Computed values

r²SCAN run on NbMoS2Se2 (Pm, monoclinic), 2D sheet, 2 monolayers finished: work function = 5.86 eV
GGA-PBE run on Fe2Ni, (10-10) film, about 10 Å thick ({211} on the underlying cubic axes), with Ru for the outermost Fe finished: magnetic moment = 1.25 μB per atom
GGA-PBEsol run on CeRu2Si2 (I4/mmm, tetragonal), nickel at the silicon position, 10% Ni doping finished: lattice constant a = 4.144 Å, lattice constant c = 9.555 Å, mean distance from the doped site to its 5 nearest neighbours = 2.423 Å, change in volume per atom = -0.960 %
DFT-LDA run on monoclinic copper germanium sulfide, (010)-oriented surface, t_film = 11.3 Å finished: ionization energy = 5.30 eV
HSEsol run on aluminum nitride, (10-10)-oriented surface, t_film = 13.6 Å finished: electron affinity = 2.70 eV; vs experiment: AlN (P63mc): electron affinity = 1.9 eV
r²SCAN run on Ti2NbTa2C5 (R3m, rhombohedral) finished: lattice constant a = 3.128 Å, lattice constant c = 38.24 Å
GGA-PBE run on hexagonal lanthanum(III) chloride (P63/m, hexagonal), (0001)-oriented surface, t_film = 8.8 Å finished: mean distance to the nearest neighbour = 2.815 Å, distance between the film's outermost nuclei = 7.046 Å, shortest distance between two atoms = 2.785 Å
SCAN run on L12 NbZn3, neutral vacancy on the niobium sublattice, Zn-rich limit, 32-atom supercell (remark: doubtful: it includes the strain energy of another functional's geometry) finished: formation energy = 1.56 eV
PBE+D3(BJ) run on HgZnSeTe (R3m), Cu substituting for Hg, 1 in 7 (remark: doubtful) finished: net spin moment of the cell = 0.196 μB, largest spin moment on one atom = 0.052 μB
HSEsol run on YGaAlN3 (Cm, monoclinic) finished: calculated widest gap near the Fermi level = 3.493 eV, calculated gap between filled and empty levels = 3.493 eV
DFT-LDA run on ScVS2Se2 (P3m1), neutral S vacancy (next to 3 Sc), 24-atom cell, from the pure elements (remark: doubtful: it includes the strain energy of another functional's geometry) finished: formation energy = 1.48 eV
GGA-PBE run on Mg14ZnAl (Amm2, orthorhombic), neutral oxygen interstitial, 32-atom cell, μi = μi(pure element) (remark: doubtful) finished: formation energy = -4.12 eV
PET-OMat-S (machine-learned potential) run on tetragonal rutile vanadium dioxide, (100)-oriented surface, t_film = 11.5 Å finished: surface energy = 1.03 J/m²
GGA-PBE run on TiPtSe3Te, 2D sheet (remark: doubtful) finished: work function = 4.52 eV
WC run on Heusler MnNi2Sb (Fm-3m, cubic), (110)-oriented surface, t_film = 6.3 Å finished: magnetic moment = 1.06 μB per atom
DFT-LDA run on Hf3S3TeSe2 (C2/m, monoclinic) (remark: doubtful: it includes the strain energy of another functional's geometry) finished: energy of mixing from HfSSe and HfSTe in the P-3m1 structure = 6.503 meV/atom